compound	space group	case	method	result
AlCoSi	P21/m, monoclinic	under 9 GPa	DFT-r2SCAN	D(E) averaged from about 0.2 eV below to about 0.2 eV above E_F 0.439 states/eV per atom
ZrNbWPd	Immm	-2% uniaxial strain along [010]	DFT-r2SCAN	D(E) averaged from about 0.2 eV below to about 0.2 eV above E_F 0.702 states/eV per atom; strain energy 3.101 meV per atom; σ (uniaxial, tension positive) -3.177 GPa
Pd3W	I4/mmm, tetragonal	uniaxially strained by +2% along [110], zero transverse strain	DFT-r2SCAN	D(E) averaged from about 0.2 eV below to about 0.2 eV above E_F 0.638 states/eV per atom; mean carrier speed at the Fermi energy 4.090 10⁵ m/s; strain energy 7.075 meV per atom; σ (uniaxial, tension positive) 7.309 GPa
HfZrSnC	P-3m1	-	DFT-HSE06	D(E) averaged from about 0.2 eV below to about 0.2 eV above E_F 0.287 states/eV per atom; G_VRH 95.16 GPa; VRH Young's modulus 234.0 GPa; C11 256.9 GPa; C12 69.64 GPa; C13 95.51 GPa